Computed values

1. Ca2AuSi (P21/m, #11): r²SCAN energy of formation -0.7 eV per atom
2. YRu3B2 (P6/mmm, #191): r²SCAN energy of formation -0.5 eV per atom
3. ScNpBr6 (C2/m, #12): r²SCAN+rVV10 energy of formation -1.9 eV per atom
4. LiTl2AgS4 (I-4): r²SCAN+rVV10 energy of formation -0.5 eV per atom